Simulation summary

HSE06 on r2SCAN+rVV10 geometries run on P42/nmc tetragonal HfO₂ containing 3.12% lutetium and 3.12% tantalum on the metal sites, zero pressure, one Hf₃₀LuTaO₆₄ SQS (remark: the same calculation in r2SCAN+rVV10 missed its lab check) finished: relative energy with respect to the ferroelectric Pca2_1 phase = 70.6 meV per formula unit
HSE06-D3(BJ)//r2SCAN+rVV10 run on amorphous SiO2 with 4.1 OH per nm², reaction O-H* + RuO4 → O-RuO3(OH)* at a full inhibitor layer of butanoic acid (bound by nPrCOOH + OH* → C4H7O2* + H2O; 3.4 per nm²), 1.45 nm² cell (remark: not checked against measurements; its electronic state is in doubt; one patch of a glass that a learned potential made; the slab has a lower form) finished: reaction energy from the separated reactants to the adsorbed products = 1.56 eV
DFT (r2SCAN) run on cubic Lu₃TlC in Pm3̄m, r2SCAN-optimized geometry (remark: its Fermi surface is small, so slight doping could change this greatly) finished: v_F (Fermi-surface average) = 3.85 ×10⁵ m/s
DFT (LDA) run on B-doped layered hexagonal Al₀.₇₅Sc₀.₂₅N (8.33% of cation sites, layers held flat), zero pressure, one Al₃₂Sc₁₂B₄N₄₈ SQS (remark: not checked against measurements) finished: energy relative to the wurtzite phase = 117.3 meV per formula unit